Computed values

r2SCAN run on Zn2SSe (P3m1), -2.4% biaxial strain in the (0001) plane finished: direction-averaged hole mass m_h (harmonic mean) = 0.425 m₀, strain energy = 12.19 meV per atom, mean in-plane stress σ_∥ (positive = tensile) = -3.825 GPa
PET-OMAD-S (machine-learned potential) run on CuPt-ordered In2PAs (R3m, #160), +3% biaxial strain in the (10-10) plane, other dimensions held finished: strain energy = 19.42 meV per atom, mean in-plane stress σ_∥ (positive = tensile) = 3.631 GPa